DFT results

| crystal | case | method | remark | electron affinity χ [eV] |
|---|---|---|---|---|
| Bi3Sb3Se2STe6 | sheet | hybrid DFT (HSE06) | doubtful | 4.85 |